First-principles data

Compound, System, Functional, Remark, Minimum Hirshfeld-partitioned net spin population of an N(CH₃)₂ ligand, Maximum spin population on an individual dimethylamide ligand from Hirshfeld analysis
gaseous HfCl(NMe2)3⁻, "doublet, anion of: chlorotris(dimethylamido)hafnium", ωB97X-D3(BJ), the ion is at best metastable, 0.05, 0.08